Formula	Space group	Case	Theory	Remark	Ionization potential [eV]
monoclinic KAsF6 (potassium hexafluoroarsenate)	C2/m	(010)-oriented surface, 15.4 Å film	HSE06 hybrid DFT	-	11.32
rhombohedral Cd4HgSe5	R3m	(11-20)-oriented surface, 6.5 Å film	HSEsol	-	6.11
monoclinic Hf3S4SeTe	Cm	two-dimensional (2D) nanosheet, 2 layers	vdW-DF3-opt2	doubtful	5.27
monoclinic In3Al2NP4	Cm	(010)-oriented surface, 5.9 Å film	r2SCAN meta-GGA	-	5.54
CdZrF6	Fm-3m	(001) surface, 8.4 Å film	r2SCAN+rVV10	-	10.33
rhombohedral BaGdO3	R-3c	(10-10)-oriented surface, 3.6 Å film	HSE06 hybrid DFT	doubtful: the cells may differ in a second way, such as a distortion that only some of them made, so their differences needn't come from the stated change	4.78
CaSiN2	I-42d	(110) surface, 9.2 Å film	r2SCAN meta-GGA	-	4.57
tetragonal Ca2AsH	P4/nmm	(100)-oriented surface, 6.5 Å film	r2SCAN meta-GGA	-	3.30